{"formula": "Mo3CsS3", "sg": "P63/m, hexagonal", "case": "substitutional Sb on the Mo site, 1 out of 12", "xc": "SOGGA", "total spin moment per cell [Bohr magnetons]": 0.999, "largest atomic spin magnetic moment [Bohr magnetons]": 0.190}
{"formula": "orthorhombic GeS", "sg": "Pnma", "case": "V substituting for Ge, 1 in 16", "xc": "LDA", "total spin moment per cell [Bohr magnetons]": 3, "largest atomic spin magnetic moment [Bohr magnetons]": 2.514}